Calculated properties

Q: What does r2SCAN+rVV10 give for Sc2In3PuTe6 [C2/m]?
A: The shortest Sc–Te distance is 2.95 Å, the shortest Pu–Te distance is 3.11 Å and the shortest In–Te distance is 3.26 Å.

Q: What does r2SCAN meta-GGA give for CsNa2LiH4 [Cmcm]?
A: The ΔHf is -0.29 eV/atom.

Task: estimate the r2SCAN+U result for cesium cadmium manganese fluoride (Cs₃Cd₂MnF₉) [No. 164].
Answer: net spin moment 0.00 μB per atom

Q: What does r2SCAN meta-GGA give for intermetallic Ca₈Pd₂Ag [No. 8]?
A: The g(EF) is 0.68 per eV per atom.

Task: estimate the r2SCAN meta-GGA result for lanthanum oxyorthosilicate [No. 15].
Answer: pressure derivative of the band gap 66.7 meV/GPa, calculated band gap volume deformation potential -4.75 eV, calculated direct band gap deformation potential ∂Eg,dir/∂ln V -4.75 eV and K 71.2 GPa

Q: What does r2SCAN+U give for VB4O7 [Cmcm]?
A: The average V Bader charge is 1.58 e, the average B Bader charge is 2.44 e and the average O Bader charge is -1.62 e.

Q: What does HSE06 hybrid DFT give for NiSr₂SbO₆ [No. 87]?
A: The calculated Eg is 1.29 eV.

Q: What does r2SCAN meta-GGA give for rubidium calcium mercury fluoride (Rb₃CaHg₂F₉) [No. 164]?
A: The n-type DOS effective mass is 0.55 m₀, the effective density of states at the conduction band edge at 300 K is 1e+19 cm^-3, the E_CB2 − E_CB1 is 2.41 eV, the mh is 2.7 m₀, the mdh* is 12 m₀ and the effective density of states at the valence band edge at 300 K is 9.9e+20 cm^-3.

Task: estimate the r2SCAN meta-GGA result for Au₂CuPS₄ [No. 1].
Answer: elastic stiffness constant C11 51.6 GPa, elastic stiffness constant C12 16.2 GPa, elastic stiffness constant C13 27.0 GPa, elastic stiffness constant C22 64.4 GPa, elastic stiffness constant C23 22.2 GPa and elastic stiffness constant C33 45.3 GPa

Q: What does r2SCAN meta-GGA give for vanadium(V) oxide [No. 12]?
A: The CB effective mass mn* within the layers is 2.0 m₀, the n-type DOS effective mass is 3.4 m₀, the effective density of states at the conduction band edge at 300 K is 1.6e+20 cm^-3, the E_CB2 − E_CB1 is 1.38 eV, the mh is 2.8 m₀ and the in-plane hole effective mass is 10 m₀.

Q: What does r2SCAN meta-GGA give for intermetallic VRhZn [No. 129]?
A: The average volume per atom is 13.4 Å^3/atom.

Task: estimate the r2SCAN+rVV10 result for CuPSe₄ [No. 15].
Answer: mean Bader atomic volume of copper 15.6 Å3, mean Bader atomic volume of phosphorus 14.9 Å3 and mean Bader atomic volume of selenium 32.8 Å3